First-principles data

LuCuSe2 (No. 122) by r²SCAN → total magnetic moment per atom 0.00 μB/atom
manganese(II) hydride (MnH2) (No. 164) by r²SCAN+rVV10 → total magnetic moment per atom 0.00 μB/atom